Simulation summary

## (100)-oriented Al3Ga2Zn2 surface (space group C2/m), 22.8 Å thick film
BLYP results
workfunction: 3.68 eV

## (110)-oriented FePd3Ti4 surface (space group P4/mmm), 8.0 Å thick film
HSE12s results
workfunction: 4.04 eV

## Si2V2W, slab cut parallel to the (100) plane, ~10 Å thick, indexed on the ordered crystal's axes, outermost V replaced by Nb
r²SCAN results
workfunction: 4.24 eV

## (100)-oriented Sc2SnZn2 surface (space group P4/mbm), 6.8 Å thick film
LDA results
workfunction: 3.69 eV

## (11-20)-oriented AgIn3 surface (space group P-6m2), 9.7 Å thick film
r2SCAN+D3(BJ) results
remark: doubtful: the cells may differ in a second way, such as a distortion that only some of them made, so their differences needn't come from the stated change
workfunction: 4.00 eV

## Pd5Zn6 (space group C2/m), (010) surface, 12.8 Å film
HSE06 results
workfunction: 4.41 eV

## (100)-oriented CuRhSb2Sr surface (space group P4/nmm), 9.1 Å thick film
WC results
workfunction: 3.80 eV

## SrNi2Si2N (space group I4/mmm), (100) surface, 5.7 Å film
r²SCAN results
workfunction: 3.66 eV

## CaTi2Ir3 (space group P4/mmm), (101) surface, 8.7 Å film
r²SCAN results
workfunction: 3.60 eV

## ScNiAl2 (space group Cmcm), (001) surface, 10.0 Å film
GAM results
workfunction: 3.85 eV

## (111)-oriented L12 NbRh3 surface, 4.4 Å thick film
mBEEF results
workfunction: 4.84 eV

## CeNi2P2 (space group I4/mmm), (100) surface, 5.8 Å film
r²SCAN results
remark: doubtful: the cells may be in different spin or electronic states, so their differences needn't come from the stated change
workfunction: 3.68 eV

## (110)-oriented Ta3W5 surface (space group P4/mmm), 9.0 Å thick film
HISS results
workfunction: 4.92 eV

## CrRu2 (space group C2/m), (100) surface, 18.5 Å film
LDA results
workfunction: 4.79 eV

## CaMg2Cu2 (space group Cmc21), (010) surface, 9.0 Å film
HSE06 results
workfunction: 3.30 eV

## HfMn2P2, slab cut parallel to the (100) plane, ~8 Å thick, indexed on the ordered crystal's axes, outermost Mn replaced by Re
HISS results
workfunction: 4.86 eV

## (11-20)-oriented InMg2N surface (space group R-3m), 8.0 Å thick film
HSE06 results
workfunction: 3.90 eV

## In2Rh2Sn, slab cut parallel to the (10-10) plane, ~8 Å thick, indexed on the ordered crystal's axes, outermost In replaced by Pb
HSEsol+SOC results
workfunction: 4.34 eV

## CuPd2V, slab cut parallel to the (110) plane, ca. 8 Å thick, outermost copper exchanged for nickel
r²SCAN results
remark: doubtful
workfunction: 4.46 eV

## RuNi2Cu2Al5, (110) film, about 8 Å thick (on the ordered crystal's own axes)
HSE06 results
workfunction: 4.79 eV

## In3Pt2, slab cut parallel to the (0001) plane, ca. 11 Å thick, outermost indium exchanged for zinc
OFR2 results
workfunction: 4.57 eV

## (100)-oriented CePd2Si2 surface (space group I4/mmm), 8.3 Å thick film
PBEsol+SOC results
workfunction: 3.98 eV

## (001)-oriented C3Ti2V2 surface (space group C2/m), 4.9 Å thick film
PBEsol results
workfunction: 3.77 eV

## FeCo5 (space group P4/mmm), (110) surface, 6.9 Å film
rev-vdW-DF2 results
workfunction: 4.88 eV

## (11-20)-oriented C3Mo2Zr2 surface (space group R3m), 4.7 Å thick film
r2SCAN+SOC results
workfunction: 3.34 eV

## (0001)-oriented Co4Fe3Ge2 surface (space group P-3m1), 14.8 Å thick film
r²SCAN results
workfunction: 4.00 eV

## LaZrPd2Sb2 (space group P-3m1), (11-20) surface, 9.1 Å film
HSE06 results
workfunction: 3.66 eV

## (100)-oriented CHf6N5 surface (space group C2/m), 13.5 Å thick film
r²SCAN results
workfunction: 1.99 eV

## PtPdAgB (space group R3m), (11-20) surface, 7.7 Å film
BLYP results
workfunction: 4.41 eV

## (100)-oriented Ni2SnTi2 surface (space group P4_2/mnm), 10.1 Å thick film
HSE06 results
workfunction: 3.73 eV

## (001)-oriented AgSb5Sn4 surface (space group I4/mmm), 15.0 Å thick film
HSE06 results
remark: doubtful
workfunction: 4.37 eV

## (101)-oriented La3N6Ti2 surface (space group I4/mmm), 7.7 Å thick film
HSE06 results
workfunction: 4.20 eV